DFT results

DD-PBE0 on HSE06 geometries predicts that Tc replacing Ga in β-Ga$_2$O$_3$ [#12] (charge +3, spin 1/2, on the Ga site with 4 O at a mean 1.84 Å, about Cs symmetry, nucleus: Ga with 6 O at 1.87 to 2.18 Å, 3.35 Å from the atom with the most spin) (remark: the isotropic part lacks core polarization) has an isotropic ⁶⁹Ga hyperfine coupling a of 8.96 MHz and an axial ⁶⁹Ga hyperfine coupling b (A∥ = a + 2b) of 1.28 MHz. DD-PBE0 on HSE06 geometries predicts that Nb on Ga's site in wurtzite GaN [P63mc] (charge +1, spin 1/2, about C1 symmetry, nucleus: Ga with 4 N at 1.93 to 1.96 Å, 3.28 Å from the atom with the most spin, the lower in isotropic coupling's size of 2 such) (remark: the isotropic part lacks core polarization) has an isotropic ⁶⁹Ga hyperfine coupling a of 84.3 MHz and an axial ⁶⁹Ga hyperfine coupling b (A∥ = a + 2b) of 3.75 MHz. PBEsol on HSE06 geometries predicts that substitutional Pt on the Ga site (PtGa) in As1 Ga1 (charge 0, spin 3/2, about Td symmetry, nucleus: Ga with 4 As at 2.45 to 2.46 Å, 6.92 Å from the atom with the most spin, mean of 12 alike) (remark: the ground state is unsure; the isotropic part lacks core polarization) has an isotropic ⁶⁹Ga hyperfine coupling a of 2.01 MHz and an axial ⁶⁹Ga hyperfine coupling b (A∥ = a + 2b) of 0.24 MHz.